Simulation summary

Formula, Space group, Case, Theory, Result
Bi2OSCl2, "Pmc2_1, #26", -, r2SCAN+rVV10, closest Bi–O contact distance 2.18 angstrom; closest Bi–S contact distance 2.64 angstrom; closest Bi–Cl contact distance 2.82 angstrom
CuBS₀.₂₁₉Se₁.₇₈₁, "I4̄2d, #122", random solid solution, HSE06 hybrid DFT, calculated band gap 2.38 eV
copper(I) thiocyanate (CuSCN), "P6_3mc, #186", substitutional P on the S site, r2SCAN with HSE06 band edges, no. of unpaired e⁻ (charge 0) 1; no. of unpaired e⁻ (charge -1) 0.00
intermetallic La5RuSn2 (110), "Pbam, #55", "Sn-terminated, with a half-occupied layer of La and Sn beneath and, on the other side, terminated by a half-occupied layer of La, with La beneath", r2SCAN meta-GGA, average surface energy of the two slab faces 0.91 J/m^2; mean direction-averaged surface stress (tensile positive) 1.0 N/m
intermetallic Pd5Ga3 (201), "Pbam, #55", "PdGa-terminated, with Pd beneath", r2SCAN meta-GGA, surface energy γ 1.25 J/m^2
Eu(BH4)2, Pbcn, "(001) surface, ending in H over H", r2SCAN meta-GGA, Δz of surface H (positive away from the slab center) -0.23 angstrom
spinel CdFe2O4, Fd-3m, "(311) surface, ending in half a plane of Fe over 2 O", r2SCAN+U, Δz of surface Fe (positive away from the slab center) -0.39 angstrom
VSiO3 (110), "C2/c, #15", "O-terminated, with V beneath", r2SCAN+U, Δz of surface O (positive away from the slab center) 0.01 angstrom
scheelite-type hafnium germanate, -, substitutional Al on the Hf site, HSE06 hybrid DFT, (3+/2+) thermodynamic transition level above the valence band edge 1.20 eV; (3+/2+) thermodynamic transition level below the conduction band edge 5.05 eV
copper manganese iron sulfide (CuMnFeS4), "P4_122, #91", "(100) slab, Cu2MnFeS4-terminated, with 2 S and 2 Mn beneath", r2SCAN meta-GGA, workfunction 5.45 eV
stannite-type Cu2CdGeTe4, -, Cu-on-Cd antisite defect, DD-RSH-CAM, (0/1-) thermodynamic transition level above the valence band edge 0.04 eV; (0/1-) thermodynamic transition level below the conduction band edge 0.77 eV
intermetallic MnCu4In, "P6_3mc, #186", -, r2SCAN meta-GGA, shortest Cu–Cu distance 2.42 angstrom; closest Cu–In contact distance 2.82 angstrom; closest Mn–Cu contact distance 2.84 angstrom